Simulation summary

gamma′-Ni3Al [Pm-3m] (+2% uniaxial strain along [001], other dimensions held) was studied in HSE06 hybrid DFT, where its magnetic moment equals 0.31 μB/atom. Experiment gives unstrained Ni3Al (Pm-3m) a saturation moment per atom of 0.0563 μB (magnetization measurement).
Tl2HfBr6 [C2/m] was studied in r2SCAN meta-GGA, where its mean atomic volume equals 33.2 Å³ per atom.
Within MS-PBEl, VMoIrRh [Pmmm] is found to have a DOS within ~0.2 eV of EF of 0.810 states/eV per atom and a mean Fermi velocity ⟨vF⟩ of 5.144 10⁵ m/s.
PdInNiSn2 [P3m1] was studied in SevenNet-0 (machine-learned potential), where its wavenumber of the lowest-lying optical phonon at the Brillouin zone centre (negative if imaginary) equals 44.06 cm^-1.